TlBaUBr6 (P-31c)
functional: r2SCAN+U shifted to the HSE06 gap
refractive index at 589 nm (across c): 1.89
refractive index at 589 nm (along c): 1.85